| compound | space group | method | shear modulus [GPa] | Young's modulus [GPa] | measured |
|---|---|---|---|---|---|
| hexagonal Pd2Si | - | PBEsol | 56 | 155 | - |
| cristobalite-like GeSe2 | I-42d | r2SCAN+rVV10 | 14 | 35 | GeSe2 (amorphous): shear modulus 10 GPa, Young's modulus 27.5 GPa |
| Pb6InTe8 | R-3, no. 148 | r2SCAN+rVV10 | 4 | 11 | - |
| TaPd6Cd | P4/mmm, no. 123 | r²SCAN | 75 | 198 | - |
| Ga2S3 | R-3c | r2SCAN+rVV10 | 34 | 92 | - |
| ScCu3 | Pm-3m | r²SCAN | 38 | 102 | - |
| Ti5Mo3 | Pmm2, no. 25 | r²SCAN | 24 | 68 | - |
| Fe2Co3Ga | P-3m1 | r²SCAN | 113 | 286 | - |
| Mn5Rh6Al | Cmmm, no. 65 | r²SCAN | 85 | 220 | - |
| PrTaO4 | P2_1/c, no. 14 | r²SCAN | 48 | 130 | - |
| Ag | Fm-3m | r²SCAN | 29 | 80 | shear modulus 30.3 GPa (293 K, isotropic aggregate), Young's modulus 80 GPa (fcc) |
| CaNiAl9 | P6_3/mmc, no. 194 | r²SCAN | 41 | 106 | - |